Computed values

Formula	Space group	System	Theory	Remark	Result
surface step CoH(PF3)4(ads) → CoH(PF3)3(ads) + PF3(ads) on Co/Si-terminated CoSi(100) with a preadsorbed I coverage of 3.8 nm⁻²	-	slab area 1.56 × 10⁻¹⁴ cm² per cell	RPBE//rev-vdW-DF2	the search may have missed a lower arrangement of the layer	ETS − E(gas-phase reactant) 3.04 eV
a 5-atom Al cluster on bare Si(100), with buckled dimers (p(2×2))	-	lowest form found, unreacted with the surface	rev-vdW-DF2	the same calculation in r2SCAN+rVV10 missed its lab check; the flat form isn't level	energy released per atom when isolated adatoms aggregate into the cluster (positive if exothermic) 0.52 eV; detachment energy of one atom to an isolated adatom 0.72 eV
monoclinic ZrO2	P21/c, #14	Ba_Zr defect, net magnetization 1 μB (q = +1), 0 μB (q = 0)	HISS	the same atoms are lower as another defect; such values missed their lab check	Franck–Condon shift dFC in charge state +1, from the geometry of charge state 0 1.36 eV; mean number of phonons emitted (Huang–Rhys factor) on relaxing in charge state +1 from the charge 0 geometry 31; effective vibrational quantum ħΩ at charge +1 along the generalized coordinate Q between charge states +1 and 0 39 meV; Franck–Condon shift dFC in charge state 0, from the geometry of charge state +1 1.51 eV; mean number of phonons emitted (Huang–Rhys factor) on relaxing in charge state 0 from the charge +1 geometry 33; effective vibrational quantum ħΩ at charge 0 along the generalized coordinate Q between charge states +1 and 0 41 meV
cleavage of the Zr–O bond by HF in water for the ZrF3-OZr(OH)3 cluster model of ZrO2	-	3 additional explicit water molecules, 1 M etchant, pathway in which the metal first binds the incoming group	LC-ωPBE-D3(BJ)/SMD//B3LYP-D4	this method missed its lab check; the metal has fewer neighbors than in many solids, so may react far more easily than its film; the metal may hold too few waters; ωB97M-V's barriers on metals are below measured ones; forms with a further bridge, which can be much lower, were left out	log10(k_Eyring/s⁻¹) per bond at 25 °C with 1 mol/L etchant 2.4
amorphous gallium-zinc oxide (5:1 Ga:Zn)	-	O atom (bonded to 2 Ga and 1 Zn; 2.62 Å from the defect) at an O vacancy (charge +2; the missing O was bonded to 3 Ga and 1 Zn; nearest metals Ga at 1.9 Å, Ga at 2.3 Å, Zn at 2.5 Å, Ga at 2.8 Å and Ga at 3.0 Å)	r2SCAN meta-GGA	such values missed their lab check; a learned potential made the glass; includes a lasting rearrangement of the glass	¹⁷O quadrupolar coupling constant C_Q 4.61 MHz; asymmetry parameter η of the electric field gradient tensor 0.54
gas-phase dissociative ionization e⁻ + CoCp(chd) → Co(chd)⁺ + Cp + 2 e⁻	-	chd: 1,3-cyclohexadiene	ωB97M-V//ωB97X-D3(BJ)	not checked against measurements	thermochemical threshold Eth(0 K) 9.72 eV
monoclinic HfO2	P21/c	S on O's site next to a vacancy of O, in its lowest form at each charge	HSE06 hybrid DFT	not checked against measurements	ΔEf (q = 0) at a hydrostatic volume change ΔV/V0 = -1.5% 44 meV; ΔEf (q = 0) at a hydrostatic volume change ΔV/V0 = +1.5% -54 meV; change in defect formation energy at -2% biaxial strain in the (001) plane for charge state 0 485 meV; change in defect formation energy at +2% biaxial strain in the (001) plane for charge state 0 -496 meV; strain-induced shift in formation energy for charge state q = 0, uniaxial stress along [100], ε = -1% 14 meV; strain-induced shift in formation energy for charge state q = 0, uniaxial stress along [100], ε = +1% -23 meV
surface reaction MoBr4(ads) + Al(ads) → MoBr3(ads) + AlBr(ads) on Mo(110) bearing 14.3 preadsorbed Al per nm²	-	slab area 1.12 × 10⁻¹⁴ cm² per cell	r2SCAN+rVV10//rev-vdW-DF2	the same calculation in rev-vdW-DF2 missed its lab check on clean surfaces' barriers; the clean surface was searched harder than the layer	transition-state destabilization relative to the clean surface, both energies referenced to the gas (positive = less stable) 3.26 eV
Ti	P63/mmc, #194	isolated 1.86 nm thick (0001) slab, 8-monolayer film, J ∥ [1-100], 300 K	PBEsol on rescaled r2SCAN geometries	not checked against measurements; functionals differ widely on its moments	ballistic conductance per unit width at E − EF = -0.2 eV 18.5 G₀/nm; ballistic conductance per unit width at E − EF = -0.1 eV 18.4 G₀/nm; ballistic conductance per unit width at E − EF = +0.1 eV 21.3 G₀/nm; ballistic conductance per unit width at E − EF = +0.2 eV 23.7 G₀/nm
N on O's site near the interface of amorphous Al2O3 on amorphous InGa3Zn2O8	-	6.3 Å into the amorphous InGa3Zn2O8 from interface 1	r2SCAN meta-GGA	one site in one model; one charge is only metastable; includes a wider rearrangement of the stack; an unsure charge correction; its depth differs with its charge; the same calculation in HSE06 missed its lab check	Fermi level above the amorphous InGa3Zn2O8 VBM at which charge states +3 and +2 have equal formation energy 3.32 eV
Fe(s)	Im-3m	etch reaction Fe(s) + 2 CH3COOH(g) → Fe(CH3COO)2(g) + H2(g)	RPBE//r2SCAN+rVV10	only r2SCAN+rVV10 has a lab check's verdict; its electronic state is in doubt	overall reaction energy per atom removed 1.18 eV
Al(CH3)3* + WBr5* → Al(CH3)3Br* + WBr4* on W(110)	-	-	harmonic transition-state theory on optB88-vdW//rev-vdW-DF2	the same calculation in rev-vdW-DF2 missed its lab check on barriers; a bond is so stretched that an adsorbate may be little more than its pieces; only an estimate, as no saddle converged	base-10 logarithm of the per-site reverse rate constant in s⁻¹ at 300 °C and unit coverages 2.5
HfZrO4 (hafnium zirconium oxide)	Pc, #7	O_i-W_Hf pair, polar orthorhombic phase, Hf and Zr in alternate (001) planes, charge 0, at a 3-fold site of O, C1 symmetry, local vibrational mode: the 2nd highest of 2, mostly of atoms other than the defect's O	PBEsol at r2SCAN's lattice	its lab check passed, but had no case like this; may lie within the host's longitudinal optical band	mode frequency (harmonic) 796 cm⁻¹
aqueous reaction in which the HO2⁻ anion oxidizes the silicon–germanium bond of the SiGe model cluster SiH2(GeH3)-GeH3	-	4 extra explicit H2O, [etchant] = 1 M, multistep oxidation pathway	PBE0-D3(BJ)/SMD//B3LYP-D4	this method missed its lab check	complexation free energy at 25 °C (reactant complex minus separated reactants) 21.9 kJ mol⁻¹; Gibbs free energy of the first transition state (Si-O bond formation) relative to the separated reactants at 25 °C 40.6 kJ mol⁻¹; free energy of the adduct intermediate relative to the isolated reactants at 25 °C 21.5 kJ mol⁻¹; relative free energy ΔG of transition state 2 (H transfer accompanying Ge–O formation and rupture of Si–Ge and O–O) at 25 °C with the separated reactants taken as zero 43.6 kJ mol⁻¹; product-complex free energy at 25 °C, referenced to the free reactants -400.0 kJ mol⁻¹
monoclinic Ga2O3	-	Ge_Ga-Be_Ga pair, lowest-energy structure taken separately for each charge	r2SCAN meta-GGA	not checked against measurements	relaxation volume for q = +1, EF at the VBM -8.2 Å³; relaxation volume for q = +1, EF at the CBM -1.0 Å³
3-atom Co nucleus on low-cristobalite SiO2(101) covered with 4.9 NH2 per nm²	-	most stable configuration found, no reaction with the surface	DFT (PBEsol)	the same calculation in r2SCAN+rVV10 missed its lab check; may include a change of the surface itself; rests on an intact structure that is metastable against reacting with the surface; the surface is metastable, as it has a lower form	detachment energy of one atom to an isolated adatom 1.19 eV